Calculated properties

According to r2SCAN+U, FeTiO3 [Pna21] has a magnetic moment of 0.00 μB per atom.
According to r2SCAN, Hg4S3 [Pm-3n] has a density of 7.71 g/cm³, an energy above competing phases of 96 meV/atom and a cohesive energy of 1.64 eV/atom.